dissociation of adsorbed SiClF3 into adsorbed SiClF2 and an adsorbed F atom on Si-terminated PtSi(011) (axes b < a < c)
functional: rev-vdW-DF2
remark: this method missed its lab check
forward activation barrier from the adsorbed reactant: 0.91 eV
transition-state energy relative to the gas-phase reactant: 0.64 eV

elementary step NH3* → NH2* + H* over Mo(110) in the presence of 1.7 adsorbed PhEt molecules per nm², 1.75 nm² cell, PhEt: ethylbenzene
functional: r2SCAN+rVV10//rev-vdW-DF2
remark: the same calculation in rev-vdW-DF2 missed its lab check on clean surfaces' barriers; the search may have missed a lower arrangement of the layer
forward activation barrier from the adsorbed reactant: 0.70 eV
activation barrier for the back reaction starting from separately adsorbed products: 1.77 eV

reaction Al(Me-amd)* → Al* + Me-amd* on Rh(111), Me-amd: N,N'-dimethylacetamidinate
functional: r2SCAN+rVV10//rev-vdW-DF2
remark: the same calculation in rev-vdW-DF2 missed its lab check; the slab's lower magnetic state isn't used
forward activation barrier from the adsorbed reactant: 0.75 eV

the reaction RuO(dmbd)* → RuO* + dmbd* on Ru(0001), dmbd: 2,3-dimethylbutadiene
functional: r2SCAN+rVV10//rev-vdW-DF2
remark: the same calculation in rev-vdW-DF2 missed its lab check; the barrier may be too low, as DFT didn't follow the whole path; DFT didn't follow the whole path; an earlier saddle may be higher
forward activation barrier from the adsorbed reactant: 0.79 eV

formation of CH3C(CH2)CH2* and H* from CH3C(CH2)CH3* on the Mo/N-terminated β-Mo2N(001) slab
functional: r2SCAN+rVV10//rev-vdW-DF2
remark: the same calculation in rev-vdW-DF2 missed its lab check
forward activation barrier from the adsorbed reactant: 0.46 eV
transition-state energy relative to the gas-phase reactant: -1.23 eV

SiH3N(CH3)2(a) → SiH2N(CH3)2(a) + H(a) on the Si-terminated (112) face of the tetragonal polymorph of MoSi2
functional: RPBE//rev-vdW-DF2
remark: the saddle has no imaginary mode on a rigid slab
forward activation barrier from the adsorbed reactant: 0.45 eV
transition-state energy relative to the gas-phase reactant: 0.22 eV

CH2CH(CH2)O* dissociation to CH2CH(CH)O* + H* at the (211) surface of iridium
functional: r2SCAN+rVV10//rev-vdW-DF2
remark: the same calculation in rev-vdW-DF2 missed its lab check
forward activation barrier from the adsorbed reactant: 0.61 eV

reaction SiOCH(CH3)2* → CH3CH(CH3)O* + Si* on Si-terminated C49-TiSi2(021) (axes a < c < b)
functional: RPBE//rev-vdW-DF2
forward activation barrier from the adsorbed reactant: 1.02 eV

NH3* ⟶ NH2* + H* dissociation on the mixed Ru/Si-terminated (110) facet of RuSi (CsCl type)
functional: RPBE//rev-vdW-DF2
forward activation barrier from the adsorbed reactant: 1.46 eV
transition-state energy relative to the gas-phase reactant: 0.95 eV

reaction Hf(N(CH3)2)(NH3)* → Hf(N(CH3)2)(NH2)* + H* on Hf/N-terminated HfN(100)
functional: RPBE//rev-vdW-DF2
remark: the program warned about an electronic state; the barrier may be too low, as DFT didn't follow the whole path
forward activation barrier from the adsorbed reactant: 0.26 eV

splitting of surface-bound SiO into adsorbed oxygen and silicon atoms on Al-terminated RuAl(100)
functional: r2SCAN+rVV10//rev-vdW-DF2
remark: the same calculation in rev-vdW-DF2 missed its lab check
forward activation barrier from the adsorbed reactant: 1.11 eV
transition-state energy relative to the gas-phase reactant: -1.57 eV

surface reaction SiFI_ads → SiI_ads + F_ads on NiSi(111), Ni/Si termination
functional: RPBE//rev-vdW-DF2
remark: the surface itself rearranges; an adsorbate has partly split
forward activation barrier from the adsorbed reactant: 0.76 eV